DFT results

Task: estimate the RPBE result for Co diffusion along the coincidence interface of Ru(0001) with N-terminated TiN(111) (matched at 16:13 surface cells, rotated by 13.9°, TiN strained by 0.3% and 0.3%) (remark: the same calculation in r2SCAN missed its lab check; an idealized interface).
Answer: migration barrier of the pair of substitutional Co and a vacancy on Ru sites (along [2-1-10]) 1.89 eV, migration barrier of the pair of substitutional Co and a vacancy on Ru sites (along [01-10]) 1.89 eV, migration barrier of the Co interstitial or interstitialcy (along [2-1-10]) 1.97 eV and migration barrier of the Co interstitial or interstitialcy (along [01-10]) 1.97 eV

Task: estimate the rev-vdW-DF2 result for TaF5(ads) → TaF4(ads) + F(ads) on TaSi2(10-12) (Si termination, H precoverage 13.8 nm⁻²) (1.53 nm² cell) (remark: the layer rearranges into a higher form than its reference, and a lower one may exist).
Answer: Ta-F distance in the transition state (breaking bond) 2.96 Å, magnitude of the transition state's imaginary frequency (rigid slab) 28 cm-1, net Bader charge on the adsorbate in the transition state -0.80 e and zero-point correction to the forward barrier -0.01 eV